First-principles data

Q: What does r2SCAN+rVV10 give for ScMoSbO6 [P-1]?
A: The calculated density is 5.23 g cm⁻³, the energy relative to competing phases is 8 meV atom⁻¹ and the energy of cohesion is 5.80 eV atom⁻¹.